Simulation summary

Zn/V(110), single adatom at a close-packed step by r2SCAN+rVV10 (remark: this method missed its lab check on metal adatoms) => E_ads at the step foot (vs. free atom, negative = bound) -2.083 eV
one Ir adatom at the triangular-microfaceted B step of the Re(0001) surface by r2SCAN+rVV10 (remark: this method missed its lab check on metal adatoms) => E_ads at the step foot (vs. free atom, negative = bound) -7.576 eV
a single Zn adatom at a B step (with a triangular microfacet) of Hf(0001) by GGA-PBEsol (remark: the same calculation in r2SCAN+rVV10 missed its lab check on metal adatoms) => E_ads at the step foot (vs. free atom, negative = bound) -2.249 eV
one Sb adatom at the triangular-microfaceted B step of the Pd(111) surface by RPBE (remark: not checked against measurements; the slab's magnetism may be an artefact) => E_ads at the step foot (vs. free atom, negative = bound) -4.569 eV
homoepitaxial Ru adatom at the A step of Ru(0001) (square microfacet, Ni in every third edge site) by RPBE (remark: the same calculation in r2SCAN+rVV10 missed its lab check on metal adatoms; functionals disagree on its spin; the added element's arrangement is assumed) => E_ads at the step foot (vs. free atom, negative = bound) -5.675 eV
one Sb adatom at the triangular-microfaceted B step of the Al(111) surface by r2SCAN+rVV10 (remark: not checked against measurements) => E_ads at the step foot (vs. free atom, negative = bound) -3.554 eV
single magnesium adatom at an A-type step, with its square microfacet, on Pt(111) by GGA-PBEsol (remark: the same calculation in r2SCAN+rVV10 missed its lab check on metal adatoms) => E_ads at the step foot (vs. free atom, negative = bound) -4.161 eV